Formula, Space group, Case, experiment, Method, Remark, Result
NaGeTaO₅, "C2/c, no. 15", -, -, r2SCAN+rVV10, -, static dielectric constant κ 33.6
MgIn2Se4, P-1, -, -, DFT (r2SCAN), -, optical permittivity ε_opt 6.25
LaB₂, "P6/mmm, no. 191", -, -, DFT-PBEsol, -, V/N 13.3 A^3/atom
Mg3(BO3)2, Pnnm, -, "density 3.1 g/cm³ (kotoite, natural mineral)", DFT (r2SCAN), -, mass density 3.10 g cm⁻³; formation energy with respect to competing phases -11 meV per atom; cohesive energy 6.03 eV per atom
hexagonal elpasolite Cs2NaAlF6, R-3m, -, -, DFT (r2SCAN), without LO-TO splitting, highest phonon wavenumber at q = 0 (without LO–TO splitting) 623 cm^-1
Rb2AgBi, Cmcm, -, -, r2SCAN+rVV10, -, mass density 5.27 g cm⁻³; cohesive energy 2.23 eV per atom
ZrBaP₂, "R3̄m, no. 166", -, -, DFT (r2SCAN), -, formation energy from the elements -1.36 eV per atom
Al₂Ga₅HfB₄, "P3̄m1, no. 164", "wavelength: 532, thickness: 10", -, DFT-PBEsol, -, lowest of the three principal plasma energies 3.79 eV; reflectivity at 532 nm 82 %; plasmonic FOM (−Re ε/Im ε) at 532 nm 1.49; L* 93; CIELAB a* 0.00; b* component in CIE L*a*b* color space 2
WOCl2, C2/m, "wavelength: 760, thickness: 10", -, "r2SCAN+rVV10, for the best-conducting or the mean polarisation", -, lowest plasmon energy for the most conductive or the average polarisation 2.72 eV; ħω at interband Im ε = 1 (best-conducting or mean polarization) 3.76 eV
ThNa₂Sb₂, "P3̄m1, no. 164", -, -, "r2SCAN, of the electrons alone, at long wavelengths", -, optical birefringence 0.710; n 3.209
cubic perovskite PbRbF₃, -, -, -, "r2SCAN, of the electrons alone", -, optical birefringence 0.000; n 1.649
La₄Ge₃, "I4̄3d, no. 220", -, -, DFT (r2SCAN), -, mass density 6.19 g cm⁻³; cohesive energy 4.88 eV per atom; total density of states (TDOS) at EF 0.02 per eV per atom